DFT results

DFT (r2SCAN) predicts that ordered Zn0.4Cd0.6Se0.2S0.8 [Cm, no. 8] has a hole eff. mass (directional harmonic avg.) of 0.366 mₑ.
r2SCAN+SOC predicts that In3AgIrTi3 [P-6, no. 174] has a V/N of 18.5 Å^3/atom.
hybrid DFT (HSE06) predicts that Bi2Ba2O2Te3 [C2/m, no. 12] has a highest Γ-point phonon frequency of the simulation cell of 520.7 cm⁻¹.
r2SCAN+D3(BJ) predicts that TcKRb2O4 [I-4, no. 82] has a wavenumber of the lowest-lying optical phonon at the Brillouin zone centre (negative if imaginary) of 58.30 cm⁻¹, an average electronic part of the relative permittivity of 3.110 and a mean long-wavelength refractive index of 1.764.
WC predicts that Sr2SeS [P4/mmm] has an energy of mixing ΔE_mix (reference states: SrS and SrSe, both in space group Fm-3m) of 14.76 meV/atom.
DFT (LDA) predicts that Ga4Co2Fe [I4/mmm, no. 139] (remark: doubtful: the cells may be in different spin or electronic states, so their differences needn't come from the stated change) has a mean density of states in a window of roughly ±0.4 eV centred on E_F of 0.614 states/eV per atom.
DFT (LDA) gives Hg6SeS5 [P1, no. 1] an electron effective mass m* of 0.83 mₑ.
DFT (r2SCAN) predicts that In2B2P3As [P-4m2, no. 115] has a theoretical density of 4.735 g/cm³, an average nearest-neighbor distance of 2.248 Å, a unit cell dimension a of 3.623 Å, a cell length c of 11.20 Å and an average B-site bond length (4 nearest neighbors) of 2.097 Å.
SCAN predicts that TiAg2 [P6/mmm] has a mean density of states in a window of roughly ±0.4 eV centred on E_F of 0.753 states/eV per atom.
optPBE-vdW predicts that Pt2MoSe4Te2 [C2/m, no. 12] has a V/N of 24.4 Å^3/atom.
WC gives A15 PtV3 (uniaxial ε_[110] = +1.5%, ε_⊥ = 0) a mean density of states in a window of roughly ±0.2 eV centred on E_F of 1.478 states/eV per atom.
CAM-B3LYP+SOC predicts that LaBiGa2O6 [R3] (remark: without LO-TO splitting) has a highest Γ-point phonon frequency of 727 cm⁻¹.